Simulation summary

wurtzite aluminum nitride (P63mc), Li atom occupying an Al lattice site next to a Sc atom occupying an Al lattice site, charge -1, spin 1/2, about Cs symmetry, nucleus: Li with 4 N at 1.95 to 2.29 Å, part of the defect, 2.29 Å from the atom with the most spin | PBEsol on HSE06 geometries | isotropic ⁷Li hyperfine coupling a 2.68 MHz | axial ⁷Li hyperfine coupling b (A∥ = a + 2b) 1.52 MHz | quadrupole coupling eQVzz/h of ⁷Li -0.32 MHz | net spin on the atom (in its Voronoi cell) 0.019 electrons
beta-gallia (C2/m), Li atom occupying a Ga lattice site, charge +1, spin 3/2, on the Ga site with 4 O at a mean 1.84 Å, about Cs symmetry, nucleus: Li with 4 O at 1.81 to 1.93 Å, part of the defect, 1.93 Å from the atom with the most spin | DD-PBE0 on HSE06 geometries (remark: the ground state is unsure) | isotropic ⁷Li hyperfine coupling a -3.41 MHz | axial ⁷Li hyperfine coupling b (A∥ = a + 2b) -0.66 MHz | quadrupole coupling eQVzz/h of ⁷Li 0.19 MHz | net spin on the atom (in its Voronoi cell) -0.008 electrons
wurtzite GaN (P63mc), Ca on Ga's site next to Li on Ga's site, charge -2, spin 1/2, about Cs symmetry, nucleus: Li with 4 N at 1.99 to 2.07 Å, part of the defect, 2.07 Å from the atom with the most spin | r2SCAN on HSE06 geometries | isotropic ⁷Li hyperfine coupling a -4.75 MHz | axial ⁷Li hyperfine coupling b (A∥ = a + 2b) 2.40 MHz | quadrupole coupling eQVzz/h of ⁷Li -0.17 MHz | net spin on the atom (in its Voronoi cell) 0.001 electrons